DFT results

crystal, space group, case, theory, result, measured
wurtzite AlAs, P63mc, "(10-10) surface, 13.9 Å film", HSE06@PBE, ionisation energy 5.74 eV, AlAs (F-43m): ionisation energy 6 eV
NbTiB₄, #164, "neutral B monovacancy, 54-atom simulation cell, with respect to the elemental phases", r2SCAN, formation enthalpy 1.38 eV, -
Ti₂LaKO₆(1 0 0) surface, #121, t_film = 5.5 Å, HSE03, EA 1.39 eV, -
MgZnSiGeO6, R3, -, MACE-MPA-0 (machine-learned potential), C44 45.80 GPa; ω_max(Γ) of the simulation cell 709.1 cm⁻¹; Poisson's ratio (Hill) 0.298; polycrystalline P-wave velocity 7.331 km/s; polycrystalline transverse sound velocity 3.933 km/s; elastic-constant Debye temperature TD 613.0 K, -